Simulation summary

Q: What does DFT (r2SCAN) give for substitutional Fe on the Al site in alpha-aluminum fluoride?
A: The distance from the Fe atom to its nearest neighbour, F (charge +2) is 1.77 Å, the displacement of the Fe atom from the lattice site (charge +2) is 0.00 Å, the distance from the Fe atom to its nearest neighbour, F (charge -1) is 1.99 Å and the displacement of the Fe atom from the lattice site (charge -1) is 0.00 Å.